DFT results

Q: What does ωB97X-D3(BJ) give for the product complex of the gas-phase ligand exchange Ir(MeCp)(cod) + Al(CH3)3 → Ir(CH3)(cod) + Al(MeCp)(CH3)2 (singlet; cod: 1,5-cyclooctadiene)?
A: The Ir–C separation for the bond that undergoes scission in the reaction is 2.27 Å, the Mayer bond order of the Ir–C bond broken in the reaction is 0.85, the Al–C separation for the bond that undergoes scission in the reaction is 2.90 Å, the Mayer bond order of the Al–C bond broken in the reaction is 0.09, the Ir-C bond distance (bond that forms during the reaction) is 2.08 Å and the Mayer bond order for the iridium–carbon bond established in the course of the reaction is 1.02.

Task: estimate the ωB97X-D3(BJ) result for the gas-phase protolysis IrCp(CO)2 + HCl → IrCl(CO)2 + CpH.
Answer: distance between the Ir and C atoms of the reacting bond in the first reactant 2.24 Å, Mayer's bond order for the reacting iridium-carbon bond in the first-listed reactant 1.81, Hirshfeld charge of Ir in the first reactant 0.04 e, bond distance d(H–Cl) (reactant 2, reacting bond) 1.28 Å and H–Cl Mayer bond order in the second reactant (reacting bond) 0.99

Task: estimate the ωB97X-D3(BJ) result for the reactant complex of the gas-phase protolysis Ir(MeCp)(cod) + HI → Ir(cod)I + MeCpH (singlet; MeCpH: 1-methylcyclopentadiene, cod: 1,5-cyclooctadiene).
Answer: Ir–C separation for the bond that undergoes scission in the reaction 2.20 Å, Mayer bond order of the Ir–C bond broken in the reaction 1.95, H–I separation for the bond that undergoes scission in the reaction 1.64 Å, Mayer bond order of the H–I bond broken in the reaction 0.86, Ir-I bond distance (bond that forms during the reaction) 4.12 Å and Mayer bond order for the iridium–iodine bond established in the course of the reaction 0.04

Task: estimate the ωB97X-D3(BJ) result for the product complex of the gas-phase protolysis Ir(EtCp)(chd) + CH3OH → Ir(CH3O)(chd) + EtCpH (singlet; EtCpH: 1-ethylcyclopentadiene, chd: 1,3-cyclohexadiene).
Answer: Ir–C separation for the bond that undergoes scission in the reaction 2.21 Å, Mayer bond order of the Ir–C bond broken in the reaction 1.11, H–O separation for the bond that undergoes scission in the reaction 4.60 Å, Mayer bond order of the H–O bond broken in the reaction 0.00, Ir-O bond distance (bond that forms during the reaction) 1.94 Å and Mayer bond order for the iridium–oxygen bond established in the course of the reaction 0.79

Task: estimate the ωB97X-D3(BJ) result for gaseous IrMeCl3 (name: trichloro(methyl)iridium).
Answer: r(Ir-C) 2.009 Å, shortest center-to-ligand Ir-Cl distance 2.182 Å, maximum centre-to-ligand Ir–Cl distance 2.230 Å, θ_min(C–Ir–Cl) 96 deg, maximum C-Ir-Cl angle 101 deg and min ∠Cl-Ir-Cl 103 deg

Task: estimate the ωB97X-D3(BJ) result for gaseous Ir(CO)3⁻ (singlet, anion of: tricarbonyliridium).
Answer: Ir–C interatomic distance (central atom to ligand) 1.888 Å and θ_C-Ir-C 120 deg

Q: What does ωB97X-D3(BJ) give for the transition state of the gas-phase protolysis IrCp(CO)2 + HCl → IrCl(CO)2 + CpH (S = 0 pathway)?
A: The d(Ir–C) of the breaking bond is 2.24 Å, the MBO(Ir–C) for the breaking bond is 1.78, the d(H–Cl) of the breaking bond is 1.71 Å, the MBO(H–Cl) for the breaking bond is 0.41, the distance between the Ir and Cl atoms of the bond being made is 3.16 Å and the MBO of the forming Ir–Cl bond is 0.23.